According to HSE06 + spin-orbit coupling, electrons in α-LiAlH4 (P21/c) has a Seebeck coefficient at 600 K (doping 1e+18 per cm³) of -636 μV/K, a Seebeck coefficient at 600 K (doping 1e+19 per cm³) of -439 μV/K, a Seebeck coefficient at 600 K (doping 1e+20 per cm³) of -252 μV/K and a Seebeck coefficient at 600 K (doping 1e+21 per cm³) of -112 μV/K.

According to r2SCAN + spin-orbit coupling, electrons in the conduction band of orthorhombic BiGaO3 (Pcca, no. 54) has a Seebeck coefficient at 600 K (doping 1e+18 per cm³) of -462 μV/K, a Seebeck coefficient at 600 K (doping 1e+19 per cm³) of -268 μV/K and a Seebeck coefficient at 600 K (doping 1e+20 per cm³) of -104 μV/K.